Compound, System, Method, Remark, Result
Pmc21 MgZnO2 doped with 2.6×10^21 cm^-3 Sb on Mg sites (12.5% substitution), "ordered alloy, periodic neutral dopants, undoped r2SCAN lattice, site symmetry m, no SOC", r2SCAN, "not checked against measurements; the host is distorted throughout the cell; another form is close in energy, and other methods may prefer it", "energy shift of the top of the valence band on doping, with the cores of the host atoms lined up -0.041 eV; VBM spectral weight 78 %; VBM weight on Sb 0.2 %; energy of the minority-spin valence band edge relative to the majority-spin edge 0.028 eV"
"SiGe:Be (F-43m, N_Be = 3.7×10²⁰ cm⁻³, 1.56% of Si sites)", "ordered alloy, neutral dopants in a periodic supercell, undoped r2SCAN lattice parameters, without SOC", r2SCAN, not checked against measurements, "energy shift of the top of the valence band on doping, with the cores of the host atoms lined up 0.113 eV; VBM spectral weight 93 %; VBM weight on Be 2.2 %; CBM shift upon doping, with host-core alignment 0.046 eV; CBM spectral weight 99 %; proportion of the CBM wavefunction residing on Be 0.2 %"
"Si3Ge:C (P-4m2, [C] = 1.9×10²⁰ cm⁻³, 1.56% of Ge sites)", "ordered alloy, neutral dopants in a periodic supercell, undoped r2SCAN lattice parameters, without SOC", LAK on r2SCAN geometries, not checked against measurements, "energy shift of the top of the valence band on doping, with the cores of the host atoms lined up -0.003 eV; VBM spectral weight 98 %; VBM weight on C 0.3 %; CBM shift upon doping, with host-core alignment 0.000 eV; CBM spectral weight 98 %; proportion of the CBM wavefunction residing on C 0.6 %"
"InP:Y (F-43m, N_Y = 6.1×10²⁰ cm⁻³, 3.12% of In sites)", "periodic doping, neutral charge state, lattice vectors held at pristine r2SCAN+rVV10 values, SOC off", HSE06 on r2SCAN geometries, not checked against measurements, "energy shift of the top of the valence band on doping, with the cores of the host atoms lined up -0.062 eV; VBM spectral weight 97 %; VBM weight on Y 1.9 %; CBM shift upon doping, with host-core alignment 0.055 eV; CBM spectral weight 95 %; proportion of the CBM wavefunction residing on Y 0.3 %"
"β-Ga2O3:Ti (C2/m, [Ti] = 6.3×10²⁰ cm⁻³, on 1.67% of Ga sites)", "periodic supercell, dopant charge state q = 0, site next to 6 O, undoped r2SCAN cell parameters, SOC not included", LAK on r2SCAN geometries, "not checked against measurements; dopant states pin the Fermi level, so the carrier count is an estimate", "energy shift of the top of the valence band on doping, with the cores of the host atoms lined up -0.009 eV; VBM spectral weight 100 %; VBM weight on Ti 0.0 %; energy of the minority-spin valence band edge relative to the majority-spin edge -0.001 eV; CBM shift upon doping, with host-core alignment 0.047 eV; CBM spectral weight 95 %"
InAlP2 (P-4m2) with Si on 3.12% of the Al sites (3.4×10²⁰ cm⁻³), "ordered alloy, periodic array of neutral dopants, at the undoped r2SCAN lattice, no spin-orbit coupling", LAK on r2SCAN geometries, not checked against measurements, "energy shift of the top of the valence band on doping, with the cores of the host atoms lined up -0.012 eV; VBM spectral weight 99 %; VBM weight on Si 0.1 %; CBM shift upon doping, with host-core alignment -0.039 eV; CBM spectral weight 95 %; proportion of the CBM wavefunction residing on Si 2.8 %"
F-43m phase of InAs with N-for-As substitution at 6.25% of the As positions (doping level 1.1×10²¹ cm⁻³), "periodic doping, neutral charge state, lattice vectors held at pristine r2SCAN+rVV10 values, SOC off", LAK on r2SCAN geometries, not checked against measurements, "energy shift of the top of the valence band on doping, with the cores of the host atoms lined up -0.051 eV; VBM spectral weight 91 %; VBM weight on N 2.7 %; CBM shift upon doping, with host-core alignment -0.558 eV; CBM spectral weight 81 %; proportion of the CBM wavefunction residing on N 4.5 %"
chlorine-doped 2H-MoS2 (P63/mmc) at a doping level of 3.7×10²⁰ atoms/cm³ (1% S-site substitution), "bulk vdW solid, neutral dopant array, undoped-host lattice parameters from r2SCAN+rVV10, site point group m, SOC off", LAK on r2SCAN+rVV10 geometries, "not checked against measurements; another form is close in energy, and other methods may prefer it", "energy shift of the top of the valence band on doping, with the cores of the host atoms lined up -0.008 eV; VBM spectral weight 99 %; VBM weight on Cl 0.1 %; energy of the minority-spin valence band edge relative to the majority-spin edge 0.012 eV; CBM shift upon doping, with host-core alignment -0.015 eV; CBM spectral weight 86 %"
"β-Ga2O3:Y (C2/m, [Y] = 6.3×10²⁰ cm⁻³, on 1.67% of Ga sites)", "periodic supercell, dopant charge state q = 0, site next to 6 O, undoped r2SCAN cell parameters, SOC not included", r2SCAN, not checked against measurements, "energy shift of the top of the valence band on doping, with the cores of the host atoms lined up -0.006 eV; VBM spectral weight 98 %; VBM weight on Y 0.1 %; CBM shift upon doping, with host-core alignment 0.063 eV; CBM spectral weight 97 %; proportion of the CBM wavefunction residing on Y 0.4 %"
"GaAlAs2:Si (P-4m2, [Si] = 6.8×10²⁰ cm⁻³, 6.25% of Al sites)", "ordered alloy, neutral dopants in a periodic supercell, undoped r2SCAN lattice parameters, without SOC", LAK on r2SCAN geometries, not checked against measurements, "energy shift of the top of the valence band on doping, with the cores of the host atoms lined up -0.041 eV; VBM spectral weight 99 %; VBM weight on Si 0.4 %; CBM shift upon doping, with host-core alignment -0.065 eV; CBM spectral weight 95 %; proportion of the CBM wavefunction residing on Si 1.5 %"
Se_N-doped cubic BN (F-43m) at 1.56% N-site occupancy (1.3×10^21 cm^-3), "neutral dopants in a periodic supercell, undoped r2SCAN lattice parameters, without SOC", TASK on r2SCAN geometries, not checked against measurements, "energy shift of the top of the valence band on doping, with the cores of the host atoms lined up 0.093 eV; VBM spectral weight 92 %; VBM weight on Se 6.1 %; CBM shift upon doping, with host-core alignment -0.149 eV; CBM spectral weight 99 %; proportion of the CBM wavefunction residing on Se 3.6 %"
2H-WSe2 (P63/mmc) with Br on 6.25% of the Se sites (2.0×10²¹ cm⁻³), "bulk layered crystal, periodic array of neutral dopants, at the undoped r2SCAN+rVV10 lattice, no spin-orbit coupling", HSE06 on r2SCAN+rVV10 geometries, not checked against measurements, "energy shift of the top of the valence band on doping, with the cores of the host atoms lined up -0.083 eV; VBM spectral weight 96 %; VBM weight on Br 0.4 %; CBM shift upon doping, with host-core alignment -0.291 eV; CBM spectral weight 82 %; proportion of the CBM wavefunction residing on Br 3.8 %"
"Pb-doped ZnO (P63mc, 6.25% of Zn sites substituted, 2.6×10²¹ cm⁻³)", "neutral dopants in a periodic supercell, undoped r2SCAN lattice parameters, without SOC", LAK on r2SCAN geometries, not checked against measurements, "energy shift of the top of the valence band on doping, with the cores of the host atoms lined up 0.075 eV; VBM spectral weight 77 %; VBM weight on Pb 0.1 %"
"GaAlAs2:S (P-4m2, [S] = 3.4×10²⁰ cm⁻³, 1.56% of As sites)", "ordered alloy, neutral dopants in a periodic supercell, undoped r2SCAN lattice parameters, without SOC", TASK on r2SCAN geometries, not checked against measurements, "energy shift of the top of the valence band on doping, with the cores of the host atoms lined up -0.027 eV; VBM spectral weight 98 %; VBM weight on S 0.4 %; CBM shift upon doping, with host-core alignment -0.054 eV; CBM spectral weight 96 %; proportion of the CBM wavefunction residing on S 2.0 %"
"InAlP2:Sn (P-4m2, [Sn] = 6.8×10²⁰ cm⁻³, 6.25% of In sites)", "ordered alloy, neutral dopants in a periodic supercell, undoped r2SCAN lattice parameters, without SOC", LAK on r2SCAN geometries, not checked against measurements; its carriers are neither clearly free nor bound, "energy shift of the top of the valence band on doping, with the cores of the host atoms lined up -0.027 eV; VBM spectral weight 99 %; VBM weight on Sn 0.6 %; energy of the minority-spin valence band edge relative to the majority-spin edge 0.013 eV; CBM shift upon doping, with host-core alignment -0.056 eV; CBM spectral weight 98 %"
"Ge:O (Fd-3m, [O] = 3.4×10²⁰ cm⁻³, 0.781% of Ge sites)", "periodic array of neutral dopants, at the undoped r2SCAN lattice, site symmetry mm2, no spin-orbit coupling, conduction band edge taken at L", LAK on r2SCAN geometries, "not checked against measurements; another form is close in energy, and other methods may prefer it; its carriers are neither clearly free nor bound", "energy shift of the top of the valence band on doping, with the cores of the host atoms lined up -0.062 eV; VBM spectral weight 83 %; VBM weight on O 0.7 %; CBM shift upon doping, with host-core alignment 0.022 eV; CBM spectral weight 89 %; proportion of the CBM wavefunction residing on O 0.3 %"